| Crystal | System | Method | Remark | Result |
|---|---|---|---|---|
| amorphous indium gallium oxide with an atomic In:Ga ratio of 1:1 | In atom (bonded to 5 O; to 6 O without the defect; 4.00 Å from the defect) at an O vacancy (charge +2; the missing O was bonded to 2 In and 2 Ga; nearest metals Ga at 2.0 Å, Ga at 2.1 Å, In at 2.4 Å, In at 2.5 Å and Ga at 3.2 Å) | r2SCAN | such values missed their lab check, which had only other elements; a learned potential made the glass | ¹¹⁵In C_Q -295 MHz; η (EFG) 0.54 |
| amorphous In-Ga-Zn-O (In:Ga:Zn = 2:1:2) | In atom (bonded to 5 O; 3.37 Å from the defect) at interstitial H (charge -1; as H on metal; nearest metals Zn at 1.6 Å, In at 2.1 Å, In at 2.6 Å, In at 3.0 Å and In at 3.4 Å) | LAK on r2SCAN geometries | such values missed their lab check, which had only other elements; a learned potential made the glass; usually not the lowest form at this charge | ¹¹⁵In C_Q 124 MHz |
| amorphous indium zinc oxide with an atomic In:Zn ratio of 5:1 | In atom (neighbours O at 2.14, 2.15, 2.19, 2.20, 2.25 and 2.32 Å; nearest metal In at 3.27 Å; 2.37 Å from the defect) at interstitial H (charge +1; as a hydroxyl; nearest metals Zn at 2.3 Å, In at 2.4 Å, In at 2.4 Å, In at 2.6 Å and In at 3.7 Å) | LAK on r2SCAN geometries | such values missed their lab check, which had only other elements; a learned potential made the glass | ¹¹⁵In C_Q 122 MHz; η (EFG) 0.56 |
| amorphous In-Ga-Zn-O (In:Ga:Zn = 4:1:1) | In atom (bonded to 6 O; to 5 O without the defect; 3.92 Å from the defect) at an O vacancy holding one H (charge +1; as H on metal; the missing O was bonded to 4 In; nearest metals In at 2.1 Å, In at 2.2 Å, In at 2.3 Å, In at 2.8 Å and In at 3.8 Å) | LAK on r2SCAN geometries | such values missed their lab check, which had only other elements; a learned potential made the glass | ¹¹⁵In C_Q 212 MHz |
| a-In2O3 | In atom (bonded to 5 O and 1 H; to 6 O without the defect; 2.00 Å from the defect) at an O vacancy holding two H (charge +2; as one H on metal and a hydroxyl; the missing O was bonded to 4 In; nearest metals In at 2.1 Å, In at 2.1 Å, In at 2.4 Å, In at 2.6 Å and In at 3.5 Å) | HSE06 on r2SCAN geometries | such values missed their lab check, which had only other elements; a learned potential made the glass | ¹¹⁵In C_Q -240 MHz |
| amorphous indium gallium oxide with an atomic In:Ga ratio of 1:5 | In atom (bonded to 5 O; to 6 O without the defect; 2.28 Å from the defect) at an O vacancy (charge +2; the missing O was bonded to 1 In and 2 Ga; nearest metals In at 2.3 Å, Ga at 2.5 Å, Ga at 2.9 Å, Ga at 3.1 Å and Ga at 3.3 Å) | HSE06 on r2SCAN geometries | such values missed their lab check, which had only other elements; a learned potential made the glass; includes a lasting rearrangement of the glass | ¹¹⁵In C_Q -203 MHz |
| amorphous In-Ga-Zn oxide (In:Ga:Zn = 3:2:1) | In atom (bonded to 5 O; 3.95 Å from the defect) at an O vacancy holding one H (charge +1; as H on metal; the missing O was bonded to 3 In and 1 Ga; nearest metals In at 2.1 Å, In at 2.3 Å, In at 2.3 Å, Ga at 2.4 Å and Ga at 3.7 Å) | LAK on r2SCAN geometries | such values missed their lab check, which had only other elements; a learned potential made the glass | ¹¹⁵In C_Q 90 MHz |
| amorphous In-Ga-Zn-O (In:Ga:Zn = 3:1:1) | In atom (bonded to 6 O at 2.12 to 2.53 Å), no defects, quench #7 | HSE06 on r2SCAN geometries | such values missed their lab check, which had only other elements; a learned potential made the glass | ¹¹⁵In C_Q 227 MHz |
| amorphous indium gallium oxide with an atomic In:Ga ratio of 3:1 | In atom (bonded to 6 O; 3.57 Å from the defect) at interstitial H (charge -1; as H on metal; nearest metals Ga at 1.6 Å, In at 2.3 Å, In at 3.0 Å, Ga at 3.4 Å and In at 3.5 Å) | r2SCAN | such values missed their lab check, which had only other elements; a learned potential made the glass; usually not the lowest form at this charge; includes a lasting rearrangement of the glass | ¹¹⁵In C_Q 190 MHz; η (EFG) 0.73 |
| amorphous In-Ga-Zn oxide (In:Ga:Zn = 2:1:1) | In atom (bonded to 5 O; 3.65 Å from the defect) at an O vacancy with one H 2.3 Å away (charge -1; as H on metal; the missing O was bonded to 1 In and 2 Ga; the metals nearest to the vacant site are Ga at 1.7 Å, In at 1.7 Å, Ga at 2.2 Å, Zn at 3.2 Å and In at 3.2 Å) | LAK on r2SCAN geometries | such values missed their lab check, which had only other elements; a learned potential made the glass; it may ionize in a larger cell; metals trap two of the electrons, and in HSE06 such forms are almost never as stable as charge +1 | ¹¹⁵In C_Q -337 MHz |
| amorphous In-Ga-Zn-O (In:Ga:Zn = 10:1:1) | In atom (bonded to 6 O at 2.04 to 2.53 Å), no defects, quench #5 | HSE06 on r2SCAN geometries | such values missed their lab check, which had only other elements; a learned potential made the glass | ¹¹⁵In C_Q -331 MHz |
| amorphous indium gallium oxide with an atomic In:Ga ratio of 2:1 | In atom (bonded to 6 O; to 5 O without the defect; 3.28 Å from the defect) at interstitial H (charge -1; as a hydroxyl; nearest metals Ga at 2.5 Å, In at 2.5 Å, In at 2.9 Å, In at 2.9 Å and Ga at 2.9 Å) | r2SCAN | such values missed their lab check, which had only other elements; a learned potential made the glass; metals trap two of the electrons, and in HSE06 such forms are almost never as stable as charge +1; includes a lasting rearrangement of the glass | ¹¹⁵In C_Q -335 MHz; η (EFG) 0.54 |
| amorphous indium zinc oxide with an atomic In:Zn ratio of 2:1 | In atom (bonded to 5 O at 2.09 to 2.24 Å), no defects, quench #3 | HSE06 on r2SCAN geometries | such values missed their lab check, which had only other elements; a learned potential made the glass | ¹¹⁵In C_Q 208 MHz |
| amorphous In-Ga-Zn-O (In:Ga:Zn = 1:4:1) | In atom (bonded to 6 O; 3.24 Å from the defect) at interstitial H (charge -1; as H on metal; nearest metals Ga at 1.5 Å, Ga at 2.6 Å, Ga at 2.6 Å, In at 2.9 Å and Zn at 3.2 Å) | LAK on r2SCAN geometries | such values missed their lab check, which had only other elements; a learned potential made the glass; usually not the lowest form at this charge; includes a lasting rearrangement of the glass | ¹¹⁵In C_Q 177 MHz |
| amorphous In-Ga-Zn-O (In:Ga:Zn = 2:3:1) | In atom (bonded to 5 O; 3.42 Å from the defect) at an O vacancy with one H 2.5 Å away (charge -1; as H on metal; the missing O was bonded to 2 Ga and 1 Zn; the metals nearest to the vacant site are Ga at 1.4 Å, Zn at 1.6 Å, Ga at 2.9 Å, Ga at 3.4 Å and Zn at 3.4 Å) | LAK on r2SCAN geometries | such values missed their lab check, which had only other elements; a learned potential made the glass; metals trap two of the electrons, and in HSE06 such forms are almost never as stable as charge +1 | ¹¹⁵In C_Q -383 MHz |
| amorphous In-Zn oxide (In:Zn = 1:1) | In atom (bonded to 4 O; 3.84 Å from the defect) at an O vacancy with one H 2.0 Å away (charge -1; as H on metal; the missing O was bonded to 3 In and 1 Zn; the metals nearest to the vacant site are Zn at 1.5 Å, In at 2.0 Å, In at 2.3 Å, In at 2.8 Å and In at 3.0 Å) | LAK on r2SCAN geometries | such values missed their lab check, which had only other elements; a learned potential made the glass; it may ionize in a larger cell; metals trap two of the electrons, and in HSE06 such forms are almost never as stable as charge +1 | ¹¹⁵In C_Q 313 MHz |
| amorphous indium zinc oxide with an atomic In:Zn ratio of 1:2 | In atom (with a share of the trapped electrons; neighbours O at 2.18, 2.19, 2.20 and 2.46 Å; nearest metal Zn at 2.54 Å; 3.93 Å from the defect) at interstitial H (charge -1; as a hydroxyl; nearest metals Zn at 2.3 Å, Zn at 2.5 Å, In at 2.6 Å, In at 2.6 Å and In at 2.8 Å) | r2SCAN | such values missed their lab check, which had only other elements; a learned potential made the glass; it may ionize in a larger cell; metals trap two of the electrons, and in HSE06 such forms are almost never as stable as charge +1; includes a lasting rearrangement of the glass | ¹¹⁵In C_Q -262 MHz; η (EFG) 0.20 |
| amorphous In-Ga-Zn oxide (In:Ga:Zn = 2:1:3) | In atom (bonded to 6 O; to 5 O without the defect; 3.06 Å from the defect) at an O vacancy (charge +2; the missing O was bonded to 2 In and 1 Zn; nearest metals Zn at 2.4 Å, Zn at 2.6 Å, In at 2.7 Å, In at 3.0 Å and In at 3.1 Å) | LAK on r2SCAN geometries | such values missed their lab check, which had only other elements; a learned potential made the glass | ¹¹⁵In C_Q 374 MHz |